crystal; case; method; remark; lower bound on log10 of the ratio of uptake rates, Ru(0001) to SiO₂, at 350 °C; upper end of the range of log10(rate on Ru(0001) / rate on SiO₂) for uptake at 350 °C
bare ruthenium(0001) versus amorphous SiO₂, OH coverage 4.1 nm⁻²; "initial uptake of tricarbonyl(trimethylenemethane)ruthenium after the inhibitor pentanenitrile (100 Pa; a layer with a one-molecule gap in each cell wherever it stays), 10 Pa precursor partial pressure"; transition-state theory on optB88-vdW//r2SCAN+rVV10 (no better than guessing on published processes); "r2SCAN+rVV10 missed its lab check on sticking probabilities; first steps on ideal surfaces, not a film's selectivity; one patch of a glass that a learned potential made; the limits are for a further step that takes 1 s or no time; the reference surface relaxed to a lower form; the slab has a lower form; this approach missed its lab check on selectivity; uptake on Ru(0001) may be too high"; 4.8; 8.7